Compound; Space group; System; Theory; Remark; ¹⁷O isotropic hyperfine coupling constant [MHz]; Anisotropic ¹⁷O hyperfine coupling constant b (A∥ = a + 2b) [MHz]; ∫(ρ↑ − ρ↓) dV over the atom's Voronoi cell [electrons]
polar orthorhombic hafnium dioxide; Pca21; substitutional Mg impurity at the Hf site neighboring a substitutional La impurity at the Hf site, charge 0, spin 1/2, about C1 symmetry, nucleus: O with 2 Hf at 2.03 Å and 1 La at 2.37 Å, 2.54 Å from the atom with the most spin; DD-PBE0 on HSE06 geometries; the electron may be partly the host's own; -12.8; -14.8; 0.086